DFT results

Q: What does BLYP give for ordered V2CoNiSi0.5Ge1.5 (space group Fmm2)?
A: The magnetic moment is 0.16 μB/atom.

Task: estimate the DFT (r2SCAN) result for NaLiMnTa3O8 (space group R3m).
Answer: magnetic moment 0.14 μB/atom

Task: estimate the DFT-PBE result for Cr4FeCoB4 (space group P4/m).
Answer: magnetic moment 0.23 μB/atom

Q: What does rev-vdW-DF2 give for a two-dimensional crystal of Fe2PBr (space group P4mm) (1 layer)?
A: The magnetic moment is 1.23 μB/atom.